At the r²SCAN+D3(BJ) level, the magnesium cadmium zinc sulfide MgCdZn2S4 in I-4 shows a formation energy per atom of -1.15 eV atom⁻¹. According to PBEsol, the barium rhodium arsenide BaRh2As in R-3m has a volume of 21.5 Å3/atom.